Calculated properties

1. interstitial N atom beneath the θ-CuAl₂(001) surface with Al termination, N adlayer at 9.6 at./nm² (7 at./cell), most weakly held atom buried at its energetically preferred site 2.15–5 Å down, rest of the layer still on the surface: rev-vdW-DF2 (remark: the layer reconstructs the surface, and other reconstructions may be lower; a whole plane shifted sideways, so it may depend on the slab's size; metastable, as a structure with another adatom moved lies lower) wavenumber ν̃ of the lowest of three localised nitrogen vibrations in a static lattice 489 1/cm, N local vibrational mode (LVM) frequency, middle of three, host frozen 572 1/cm, wavenumber ν̃ of the highest of three localised nitrogen vibrations in a static lattice 586 1/cm
2. (2×1)-O on Mo(110), 0.5 ML, threefold hollow adsorption, band of the antisymmetric N-H stretch of NH2 bonded to Mo and N (one mode per cell) at the reacting site after the step N2H4 → NHNH2* + H* (N2H4 dissociates at a bond to H), 1.1 nm² per periodic cell: GGA-PBEsol (remark: not checked against measurements; the product may have lower forms) infrared band strength per cell for out-of-plane polarisation 0.5 km/mol
3. bare GaN(10-10), C atom (bonded to O and Co, and to N of the surface) of intact adsorbed CoCp(CO)2, coverage 1.01 per nm²: r2SCAN on r2SCAN+rVV10 geometries atoms-in-molecules (AIM) charge on C in the ground state 1.19 e
4. am-Ga₂O₃, O atom (bonded to 3 Ga; 2.68 Å from the defect) at interstitial H (charge -1; as H on metal; nearest metals Ga at 1.7 Å, Ga at 1.9 Å, Ga at 2.8 Å, Ga at 3.2 Å and Ga at 3.3 Å): r²SCAN (remark: such values missed their lab check; a learned potential made the glass; usually not the lowest form at this charge) oxygen-17 quadrupolar coupling C_Q 4.70 MHz, η_Q 0.79
5. one Rh atom filling a single Si vacancy in the uppermost plane of the Ni/Si-terminated NiSi (010) facet, b < a < c setting: rev-vdW-DF2 (remark: this method missed its lab check on pure metals) substitution energy of Rh for Si relative to bulk Rh and bulk Si 1.11 eV, segregation energy relative to the equivalent site 5.0 Å below the surface (negative if this site is favored) -0.82 eV
6. the aqueous cleavage of the Zn-O bond of Zn(OH)(H2O)2-OZn(OH)(H2O)2 (a cluster model of an oxide of In, Ga, Zn or Sn, such as IGZO or ITO) by HCl, 3 further explicit waters, etchant at 1 mol/L, its parts already together, a path on which the metal first binds the new group: ωB97M-V/C-PCM//B3LYP-D4 (remark: this method missed its lab check; the metal has fewer neighbors than in many solids, so may react far more easily than its film; the metal may hold too few waters; ωB97M-V's barriers on metals are below measured ones; forms with a further bridge, which can be much lower, were left out) ΔG‡ at 25 °C (maximum rise in G from the reactants or any prior minimum) 42.4 kJ mol⁻¹, decadic logarithm of the Eyring–Polanyi rate per bond in s⁻¹ at 25 °C with the pre-formed etchant complex at 1 mol dm⁻³ 5.4
7. AlN(101̄0) passivated with one NH₂ group on every outermost Al and one H atom on every outermost N, band of the bend of NH bonded to Al and Hf (mixed with the bend of NH bonded to three Al; the higher in wavenumber of 2 such; one mode per cell) at the reacting site before the step N-H* + N-Hf(NH2)3* → (N)2Hf(NH2)2* + NH3 (earlier: HfCl4 binds at N-H and loses Cl as HCl, then NH3 replaces the grafted group's Cl with NH2, releasing HCl (three times)), 0.9 nm² per periodic cell: r2SCAN+rVV10 (remark: not checked against measurements) infrared band strength per cell for out-of-plane polarisation 87 km/mol
8. gas-phase protonolysis Al(CH₃CH(CH₃)O)(CH₃)F + HF → Al(CH₃CH(CH₃)O)F₂ + CH₄: ωB97X-D3(BJ) length of the first reactant's aluminum–carbon bond undergoing reaction 1.93 angstrom, MBO of the reacting Al–C bond in reactant 1 1.13, first reactant's Hirshfeld charge on aluminum 0.67 e, R_H–F (reacting bond in reactant 2) 0.93 angstrom, Mayer bond order of the reacting H-F bond in the second reactant 0.97
9. gaseous MnS, name: manganese monosulfide: binary-encounter-Bethe (BEB) theory on G0W0 levels//ωB97X-D3(BJ) (remark: not checked against measurements) total EI cross section (70 eV) 9.26 Å², total EI cross section (100 eV) 8.74 Å², total EI cross section (200 eV) 6.83 Å², total EI cross section (500 eV) 4.06 Å², total EI cross section (1000 eV) 2.49 Å²
10. bare rutile TiO2(110), surface Ti atom (bonded to 5 O, and to N of the adsorbate; 1.2 Å below the adsorbate-free surface's top heavy atom; one of 2 alike) beside reacted Hf(NMe2)4 (split into C6H18HfN3 (on O and Ti) and C2H6N (on Ti)), coverage 0.87 per nm²: r2SCAN+rVV10 (remark: other products may be lower) smallest bonded Ti–O distance 1.91 angstrom, maximum bond distance r_max(Ti–O) 2.00 angstrom, d(Ti–N_ads) 2.21 angstrom
11. decomposition of AlH₃(N(CH₃)₃)* to AlH₃* + N(CH₃)₃* on Ru(0001) with a preadsorbed O layer of 9.8 nm⁻², slab cell with a surface area of 1.02 nm²: harmonic transition-state theory on optB88-vdW//rev-vdW-DF2 (remark: the same calculation in rev-vdW-DF2 missed its lab check on clean surfaces' barriers; it may split as it lands; the barrier may be too high, as the path starts above the reactants' lowest state; may be too fast, as any rise to the separated fragments isn't counted) lg(k_fwd/s⁻¹) at 200 °C -2.6, lg(k_fwd/s⁻¹) at 300 °C 0.2, lg(k_fwd/s⁻¹) at 400 °C 2.2
12. B-site-doped BP (F-43m) with 6.7×10²⁰ C atoms per cm³ (1.56% of that sublattice), periodic neutral impurities, r2SCAN lattice of the undoped host, spin-orbit coupling neglected: HSE06 on r2SCAN geometries (remark: not checked against measurements; the Fermi level is uncertain) E_F − E_C 0.154 eV
13. amorphous InGaZnO_x (In/Ga/Zn molar ratio 1/2/1), nearest metal to an H on metal at an O vacancy holding one H (charge -1; with two electrons trapped on metals): HSE06 ΔSCF on r2SCAN geometries (remark: not checked against measurements; a learned potential made the glass; some sites may ionize in a larger cell; some sites include a lasting rearrangement of the glass; most sites are probably less stable than at charge +1) 1σ spread of the Zn 2p core-level binding-energy shift over 9 sites where that atom is Zn 0.25 eV
14. one O2 molecule on free-standing monolayer h-BN with a ten-atom hole (two fused rings) whose 8 rim atoms each carry one H, the relaxed defect's two sides differ, and one is called the upper: rev-vdW-DF2 on r2SCAN+rVV10 geometries (remark: r2SCAN+rVV10 missed its lab check on the few such cases measured; bonds of the sheet break open; the molecule pulls one of the sheet's atoms from its place; one such state, which may not be the lowest) chemisorbed-state energy referenced to the gas phase -2.13 eV
15. a 2-atom Re cluster on monolayer 1T-SnS2, lowest form found, including any reaction with the surface: GGA-PBEsol (remark: the same calculation in r2SCAN+rVV10 missed its lab check; it reacts with the surface, and a lower structure may well be missing) E/atom above the bulk metal 1.91 eV, average binding energy per atom of the supported cluster, free-atom reference (positive = bound) 6.87 eV
16. gas-phase ligand exchange Ti(N(CH3)2)2Cl2 + AlCl3 → Ti(N(CH3)2)Cl3 + Al(N(CH3)2)Cl2: ωB97M-V//ωB97X-D3(BJ) (remark: not checked against measurements) ΔH_rxn at 298 K 2.8 kJ mol⁻¹, ΔG_r at 1 bar and 100 °C 2.0 kJ mol⁻¹, ΔG_r at 1 bar and 200 °C 1.7 kJ mol⁻¹, ΔG_r at 1 bar and 300 °C 1.3 kJ mol⁻¹, ΔG_r at 1 bar and 400 °C 1.0 kJ mol⁻¹
17. amorphous ternary oxide containing gallium and zinc in a mole ratio of 1 to 5, Ga atom (neighbours O at 1.81, 1.82 and 1.83 Å; H at 1.65 Å; nearest metal Zn at 2.89 Å; 1.65 Å from the defect) at an O vacancy holding two H (charge 0; as two H on metals; the missing O was bonded to 1 Ga and 3 Zn; nearest metals Ga at 1.8 Å, Zn at 2.0 Å, Zn at 2.7 Å, Zn at 2.8 Å and Zn at 3.1 Å): LAK ΔSCF on r2SCAN geometries (remark: not checked against measurements; a learned potential made the glass) gallium 2p core-level binding energy minus its mean value in the film without defects -0.13 eV
18. amorphous ternary oxide containing gallium and zinc in a mole ratio of 1 to 2, O atom (neighbours Ga at 1.86 Å (which has 4 O), Zn at 1.93 Å (4 O), Zn at 1.95 Å (4 O)), defect-free, melt-quenched sample 4, broadened by 1 eV, energy scale aligned to the experimental peak of ZnO: LAK with a full core hole on r2SCAN geometries (remark: not checked against measurements; a learned potential made the glass) O K-edge absorption cross section at the 1st of 4 peaks 1.04 Mb, O K-edge XAS peak cross-section (peak 2 of 4) 1.03 Mb, σ_abs at the 3rd of 4 O K-edge peaks 0.81 Mb, oxygen K-edge X-ray absorption cross section at peak 4 of 4 0.39 Mb
19. bare monoclinic-phase HfO₂ (001) substrate, surface O atom (bonded to 2 Hf, and to Si of the adsorbate; 0.2 Å below the adsorbate-free surface's top heavy atom; one of 2 alike) beside intact adsorbed SiCl4, areal coverage of 0.95 per square nanometer: PBEsol ΔSCF on r2SCAN+rVV10 geometries (remark: its lab check passed, but had no case like this; the surface is metastable, as it has a lower form; at best metastable, as a reacted form is lower) E_B(O 1s) (adsorbate-free surface E_vac = 0, calibrated to one experimental line) 535.89 eV, O 1s chemical shift referenced to the substrate's own O 1s line -0.30 eV
20. amorphous Ga-Zn oxide (Ga:Zn = 1:1), O atom (bonded to 1 Ga and 3 Zn; 2.87 Å from the defect) at an O vacancy holding one H (charge +1; as H on metal; the missing O was bonded to 2 Ga and 1 Zn; nearest metals Ga at 1.8 Å, Zn at 2.1 Å, Ga at 2.8 Å, Zn at 2.9 Å and Ga at 3.2 Å): HSE06 on r2SCAN geometries (remark: such values missed their lab check; a learned potential made the glass; the sign means little, as η is near 1) oxygen-17 quadrupolar coupling C_Q -4.26 MHz
21. adsorbate-free Rh(111), O atom (in C3NiO3; bonded to C; O-C 1.14 Å) of the adsorbed product of the step Ni(CO)4 → Ni(CO)3* + CO*, areal coverage of 1.01 per square nanometer: r2SCAN ΔSCF on r2SCAN+rVV10 geometries (remark: its lab check passed, but had no case like this; the product may have lower forms; a charge-transfer final state, so the main line may lie higher) O 1s core-level binding energy (CLBE, Fermi-level reference, aligned to one measured peak) 532.58 eV
22. amorphous In-Ga oxide (In:Ga = 1:5), Ga atom (bonded to 5 O; 3.81 Å from the defect) at an O vacancy (charge +2; the missing O was bonded to 3 Ga; nearest metals Ga at 1.8 Å, Ga at 2.3 Å, Ga at 2.4 Å, Ga at 2.5 Å and In at 3.5 Å): LAK on r2SCAN geometries (remark: such values missed their lab check; a learned potential made the glass) ⁷¹Ga QCC (C_Q) 10.0 MHz
23. NbAl₃ in I4/mmm, D0₂₂-type, tensile strain along [100] with all other stress components relaxed: r²SCAN E_strain at tensile strain ε = 1% 1.1 meV atom⁻¹, E_strain at tensile strain ε = 2.5% 6.8 meV atom⁻¹, E_strain at tensile strain ε = 5% 26.5 meV atom⁻¹, E_strain at tensile strain ε = 7.5% 57.8 meV atom⁻¹, E_strain at tensile strain ε = 10% 99.4 meV atom⁻¹, E_strain at tensile strain ε = 12.5% 149.3 meV atom⁻¹
24. the gas-phase oxidative addition Ir(C2H4)Cp + Cl2 → Ir(C2H4)CpCl2: r2SCAN-D4//ωB97X-D3(BJ) (remark: the same calculation in ωB97M-V missed its lab check on transition metals' reaction enthalpies) ΔH_rxn at 298 K -372.0 kJ mol⁻¹